DFT results

Task: estimate the r2SCAN+rVV10 result for Ba2SnSe2S2 (No. 11).
Answer: conduction-band density-of-states effective mass 0.49 m_0, effective density of states in the conduction band at 300 K 8.7e+18 cm^-3, E_CB2 − E_CB1 0.48 eV, effective mass of holes 0.71 m_0, density-of-states mass md* for holes 1.1 m_0 and effective valence band density of states (300 K) 2.7e+19 cm^-3

Task: estimate the r2SCAN+rVV10 result for thallium tantalum vanadium sulfide (Tl6TaVS8) (No. 215).
Answer: conduction-band density-of-states effective mass 3.9 m_0, effective density of states in the conduction band at 300 K 1.9e+20 cm^-3, E_CB2 − E_CB1 0.01 eV, effective mass of holes 1.6 m_0, density-of-states mass md* for holes 5.8 m_0 and effective valence band density of states (300 K) 3.5e+20 cm^-3

Task: estimate the r2SCAN+U+rVV10 result for Mn(SO4)2·2H2O (P-1).
Answer: conduction-band density-of-states effective mass 6.5 m_0, effective density of states in the conduction band at 300 K 4.2e+20 cm^-3, CB1–CB2 separation within the CBM spin channel 0.00 eV, E_CBM(opposite spin) − E_CBM 0.83 eV, effective mass of holes 9.4 m_0 and density-of-states mass md* for holes 7.9 m_0

Task: estimate the r2SCAN+rVV10 result for RbSb2Cl7 (No. 2).
Answer: conduction-band density-of-states effective mass 1.6 m_0, effective density of states in the conduction band at 300 K 5.3e+19 cm^-3, E_CB2 − E_CB1 0.23 eV, effective mass of holes 5.1 m_0, density-of-states mass md* for holes 5.0 m_0 and effective valence band density of states (300 K) 2.8e+20 cm^-3

Q: What does r2SCAN+rVV10 give for lanthanum neptunium chloride (LaNpCl6) (No. 174)?
A: The conduction-band density-of-states effective mass is 32 m_0, the effective density of states in the conduction band at 300 K is 4.6e+21 cm^-3, the CB1–CB2 separation within the CBM spin channel is 0.00 eV, the density-of-states mass md* for holes is 40 m_0, the effective valence band density of states (300 K) is 6.4e+21 cm^-3 and the energy separation to the next valence band of the same spin is 0.00 eV.

Q: What does r2SCAN+rVV10 give for bismuth indium selenide (Bi3InSe6) (No. 160)?
A: The conduction-band density-of-states effective mass is 0.23 m_0, the effective density of states in the conduction band at 300 K is 2.7e+18 cm^-3, the E_CB2 − E_CB1 is 0.22 eV, the effective mass of holes is 0.59 m_0, the density-of-states mass md* for holes is 0.59 m_0 and the effective valence band density of states (300 K) is 1.1e+19 cm^-3.

Task: estimate the r2SCAN+U result for cesium nickel iridium fluoride (CsNiIrF6) (No. 74).
Answer: conduction-band density-of-states effective mass 9.6 m_0, effective density of states in the conduction band at 300 K 7.5e+20 cm^-3, CB1–CB2 separation within the CBM spin channel 0.66 eV, effective mass of holes 6.0 m_0, density-of-states mass md* for holes 13 m_0 and effective valence band density of states (300 K) 1.2e+21 cm^-3

Task: estimate the r2SCAN+rVV10 result for Cs2KUS4 (P2/m).
Answer: conduction-band density-of-states effective mass 18 m_0, effective density of states in the conduction band at 300 K 1.9e+21 cm^-3, CB1–CB2 separation within the CBM spin channel 0.00 eV, density-of-states mass md* for holes 26 m_0, effective valence band density of states (300 K) 3.3e+21 cm^-3 and energy separation to the next valence band of the same spin 0.16 eV

Task: estimate the r2SCAN+rVV10 result for CsLiB2Br8 (R-3).
Answer: conduction-band density-of-states effective mass 6.0 m_0, effective density of states in the conduction band at 300 K 3.7e+20 cm^-3, E_CB2 − E_CB1 0.00 eV, effective mass of holes 5.1 m_0, density-of-states mass md* for holes 15 m_0 and effective valence band density of states (300 K) 1.4e+21 cm^-3

Q: What does r2SCAN meta-GGA give for Mg2SeS (I-42d)?
A: The conduction-band density-of-states effective mass is 0.25 m_0, the effective density of states in the conduction band at 300 K is 3.1e+18 cm^-3, the E_CB2 − E_CB1 is 0.31 eV, the effective mass of holes is 1.7 m_0, the density-of-states mass md* for holes is 3.2 m_0 and the effective valence band density of states (300 K) is 1.4e+20 cm^-3.

Q: What does r2SCAN meta-GGA give for K2Zn(SO4)2 (No. 14)?
A: The conduction-band density-of-states effective mass is 0.58 m_0, the effective density of states in the conduction band at 300 K is 1.1e+19 cm^-3, the E_CB2 − E_CB1 is 0.42 eV, the effective mass of holes is 29 m_0, the density-of-states mass md* for holes is 15 m_0 and the effective valence band density of states (300 K) is 1.5e+21 cm^-3.

Task: estimate the r2SCAN meta-GGA result for barium strontium germanide (BaSrGe) (No. 62).
Answer: conduction-band density-of-states effective mass 0.23 m_0, effective density of states in the conduction band at 300 K 2.7e+18 cm^-3, E_CB2 − E_CB1 0.57 eV, effective mass of holes 0.26 m_0, density-of-states mass md* for holes 0.47 m_0 and effective valence band density of states (300 K) 8.1e+18 cm^-3

Q: What does r2SCAN meta-GGA give for barium thulium silver sulfide (Ba2TmAg5S6) (No. 12)?
A: The conduction-band density-of-states effective mass is 0.58 m_0, the effective density of states in the conduction band at 300 K is 1.1e+19 cm^-3, the E_CB2 − E_CB1 is 0.61 eV, the effective mass of holes is 1.1 m_0, the density-of-states mass md* for holes is 1.1 m_0 and the effective valence band density of states (300 K) is 3e+19 cm^-3.

Task: estimate the r2SCAN meta-GGA result for Na3Li5Cl8 (R-3m).
Answer: conduction-band density-of-states effective mass 0.45 m_0, effective density of states in the conduction band at 300 K 7.6e+18 cm^-3, E_CB2 − E_CB1 0.93 eV, effective mass of holes 2.5 m_0, density-of-states mass md* for holes 8.7 m_0 and effective valence band density of states (300 K) 6.4e+20 cm^-3

Q: What does r2SCAN+U+rVV10 give for cesium cobalt bromide (Cs3CoBr5) (No. 140)?
A: The conduction-band density-of-states effective mass is 8.8 m_0, the effective density of states in the conduction band at 300 K is 6.6e+20 cm^-3, the CB1–CB2 separation within the CBM spin channel is 0.00 eV, the E_CBM(opposite spin) − E_CBM is 1.48 eV, the effective mass of holes is 4.2 m_0 and the density-of-states mass md* for holes is 7.0 m_0.

Task: estimate the r2SCAN+U result for Ba2Mn(OH)6 (No. 14).
Answer: conduction-band density-of-states effective mass 0.43 m_0, effective density of states in the conduction band at 300 K 7.1e+18 cm^-3, CB1–CB2 separation within the CBM spin channel 1.29 eV, effective mass of holes 23 m_0, density-of-states mass md* for holes 12 m_0 and effective valence band density of states (300 K) 1e+21 cm^-3

Q: What does r2SCAN meta-GGA give for K2EuWO4(PO4) (Ibca)?
A: The conduction-band density-of-states effective mass is 19 m_0, the effective density of states in the conduction band at 300 K is 2e+21 cm^-3, the CB1–CB2 separation within the CBM spin channel is 0.00 eV, the E_CBM(opposite spin) − E_CBM is 3.81 eV, the effective mass of holes is 12 m_0 and the density-of-states mass md* for holes is 8.1 m_0.

Task: estimate the r2SCAN meta-GGA result for calcium gallium niobium oxide (CaGaNbO5) (No. 15).
Answer: conduction-band density-of-states effective mass 1.0 m_0, effective density of states in the conduction band at 300 K 2.7e+19 cm^-3, E_CB2 − E_CB1 0.20 eV, effective mass of holes 3.1 m_0, density-of-states mass md* for holes 5.1 m_0 and effective valence band density of states (300 K) 2.9e+20 cm^-3

Task: estimate the r2SCAN meta-GGA result for lanthanum titanium oxynitride (No. 1).
Answer: conduction-band density-of-states effective mass 2.3 m_0, effective density of states in the conduction band at 300 K 8.5e+19 cm^-3, E_CB2 − E_CB1 0.35 eV, effective mass of holes 0.72 m_0, density-of-states mass md* for holes 1.4 m_0 and effective valence band density of states (300 K) 4.3e+19 cm^-3

Q: What does r2SCAN meta-GGA give for AgAl2O(BO3)2 (C2)?
A: The conduction-band density-of-states effective mass is 9.0 m_0, the effective density of states in the conduction band at 300 K is 6.8e+20 cm^-3, the CB1–CB2 separation within the CBM spin channel is 4.57 eV, the E_CBM(opposite spin) − E_CBM is 4.08 eV, the effective mass of holes is 4.4 m_0 and the density-of-states mass md* for holes is 4.5 m_0.

Task: estimate the r2SCAN meta-GGA result for francium rubidium palladium fluoride (FrRb2PdF5) (No. 127).
Answer: conduction-band density-of-states effective mass 31 m_0, effective density of states in the conduction band at 300 K 4.3e+21 cm^-3, E_CB2 − E_CB1 0.00 eV, density-of-states mass md* for holes 45 m_0, effective valence band density of states (300 K) 7.5e+21 cm^-3 and energy spacing of the two uppermost valence bands 0.00 eV

Q: What does r2SCAN+rVV10 give for Rb2TcBr4Cl2 (No. 139)?
A: The conduction-band density-of-states effective mass is 3.4 m_0, the effective density of states in the conduction band at 300 K is 1.6e+20 cm^-3, the CB1–CB2 separation within the CBM spin channel is 0.03 eV, the effective mass of holes is 1.4 m_0, the density-of-states mass md* for holes is 3.0 m_0 and the effective valence band density of states (300 K) is 1.3e+20 cm^-3.

Q: What does r2SCAN meta-GGA give for sodium yttrium scandium oxide (Na2YScO4) (No. 10)?
A: The conduction-band density-of-states effective mass is 1.3 m_0, the effective density of states in the conduction band at 300 K is 3.7e+19 cm^-3, the E_CB2 − E_CB1 is 0.24 eV, the effective mass of holes is 2.5 m_0, the density-of-states mass md* for holes is 4.3 m_0 and the effective valence band density of states (300 K) is 2.2e+20 cm^-3.

Task: estimate the r2SCAN meta-GGA result for LaAuSn (F-43m).
Answer: conduction-band density-of-states effective mass 1.7 m_0, effective density of states in the conduction band at 300 K 5.7e+19 cm^-3, E_CB2 − E_CB1 1.01 eV, effective mass of holes 0.41 m_0, density-of-states mass md* for holes 1.0 m_0 and effective valence band density of states (300 K) 2.7e+19 cm^-3

Q: What does r2SCAN+rVV10 give for Rb2AlBr5 (I4mm)?
A: The conduction-band density-of-states effective mass is 0.49 m_0, the effective density of states in the conduction band at 300 K is 8.6e+18 cm^-3, the E_CB2 − E_CB1 is 1.27 eV, the effective mass of holes is 2.0 m_0, the density-of-states mass md* for holes is 2.9 m_0 and the effective valence band density of states (300 K) is 1.2e+20 cm^-3.

Task: estimate the r2SCAN+rVV10 result for potassium gadolinium magnesium telluride (KGdMgTe3) (No. 63).
Answer: conduction-band density-of-states effective mass 18 m_0, effective density of states in the conduction band at 300 K 1.9e+21 cm^-3, CB1–CB2 separation within the CBM spin channel 0.00 eV, effective mass of holes 0.78 m_0, density-of-states mass md* for holes 1.3 m_0 and effective valence band density of states (300 K) 3.8e+19 cm^-3

Q: What does r2SCAN meta-GGA give for bismuth magnesium niobium oxide (Bi3Mg2Nb3O14) (No. 166)?
A: The conduction-band density-of-states effective mass is 0.63 m_0, the effective density of states in the conduction band at 300 K is 1.3e+19 cm^-3, the E_CB2 − E_CB1 is 0.14 eV, the effective mass of holes is 1.9 m_0, the density-of-states mass md* for holes is 3.0 m_0 and the effective valence band density of states (300 K) is 1.3e+20 cm^-3.

Task: estimate the r2SCAN meta-GGA result for Li4ZnTeO6 (C2).
Answer: conduction-band density-of-states effective mass 0.58 m_0, effective density of states in the conduction band at 300 K 1.1e+19 cm^-3, E_CB2 − E_CB1 3.34 eV, effective mass of holes 2.9 m_0, density-of-states mass md* for holes 5.9 m_0 and effective valence band density of states (300 K) 3.6e+20 cm^-3

Q: What does r2SCAN+U give for LiFe(HPO3)2 (I-42d)?
A: The conduction-band density-of-states effective mass is 23 m_0, the effective density of states in the conduction band at 300 K is 2.8e+21 cm^-3, the CB1–CB2 separation within the CBM spin channel is 0.00 eV, the effective mass of holes is 11 m_0, the density-of-states mass md* for holes is 11 m_0 and the effective valence band density of states (300 K) is 8.5e+20 cm^-3.

Q: What does r2SCAN meta-GGA give for cesium silver aluminum fluoride (CsAgAlF6) (No. 62)?
A: The conduction-band density-of-states effective mass is 6.8 m_0, the effective density of states in the conduction band at 300 K is 4.4e+20 cm^-3, the CB1–CB2 separation within the CBM spin channel is 0.00 eV, the effective mass of holes is 18 m_0, the density-of-states mass md* for holes is 13 m_0 and the effective valence band density of states (300 K) is 1.1e+21 cm^-3.

Task: estimate the r2SCAN meta-GGA result for Ta2NbO7F (Cmmm).
Answer: conduction-band density-of-states effective mass 0.69 m_0, effective density of states in the conduction band at 300 K 1.4e+19 cm^-3, E_CB2 − E_CB1 0.40 eV, effective mass of holes 2.2 m_0, density-of-states mass md* for holes 3.4 m_0 and effective valence band density of states (300 K) 1.6e+20 cm^-3

Q: What does r2SCAN meta-GGA give for barium pyroborate (No. 71)?
A: The conduction-band density-of-states effective mass is 0.58 m_0, the effective density of states in the conduction band at 300 K is 1.1e+19 cm^-3, the E_CB2 − E_CB1 is 0.91 eV, the effective mass of holes is 2.0 m_0, the density-of-states mass md* for holes is 2.5 m_0 and the effective valence band density of states (300 K) is 9.9e+19 cm^-3.